First-principles data

With r2SCAN meta-GGA, we obtain for BaIrGeO6 (P312) (+2% biaxial strain in the (0001) plane) a spin polarisation near the Fermi level of 76.54 %, a largest spin moment on one atom of 1.521 μB and a mean in-plane stress, positive in tension of 5.023 GPa. With DFT (PBEsol), we obtain for CeCu2Pb2 (I4/mmm) a spin polarisation near the Fermi level of 84.25 % and a largest spin moment on one atom of 0.914 μB. With DFT (PBEsol), we obtain for CeSF (P4/nmm) (+1.5% biaxial strain in the (001) plane) a spin polarisation near the Fermi level of 96.08 %, a largest spin moment on one atom of 0.880 μB, an energy relative to the unstrained cell of 3.829 meV/atom and a mean in-plane stress, positive in tension of 2.285 GPa. Calculations on Pt7Mn4 (P-1) with r2SCAN meta-GGA (remark: not the ground state) yield a spin polarisation near the Fermi level of 10.01 % and a largest spin moment on one atom of 4.081 μB. With r2SCAN meta-GGA, we obtain for La2Er2In2O (I4/mmm) a spin polarisation near the Fermi level of -80.92 % and a largest spin moment on one atom of 2.851 μB. Calculations on La2Ni3MnGe4 (P-4m2) with DFT-LDA (remark: doubtful) yield a spin polarisation near the Fermi level of 17.91 %. With DFT (PBEsol), we obtain for RuAg6Pd2 (Immm) a spin polarisation near the Fermi level of -55.25 %. Calculations on CoNi5Cu4 (P4/mmm) (-2.4% uniaxial strain along [100]) with r2SCAN meta-GGA (remark: doubtful) yield a spin polarisation near the Fermi level of -46.96 %. With DFT (PBEsol), we obtain for Mn3AlTe6 (Pm) (at 3 GPa) (remark: doubtful) a spin polarisation near the Fermi level of -10.08 %. With r2SCAN+D3(BJ), we obtain for VBr3 (C2/m) (on the lattice of VCl3) a spin polarisation near the Fermi level of 100 % and a largest spin moment on one atom of 1.871 μB. Calculations on CaRh2O6 (P-31m) (on the lattice of SrRh2O6) with SCAN yield a spin polarisation near the Fermi level of -99.59 % and a largest spin moment on one atom of 0.916 μB. With rSCAN, we obtain for Rb2VBr5 (I4mm) a spin polarisation near the Fermi level of 100 % and a largest spin moment on one atom of 1.897 μB.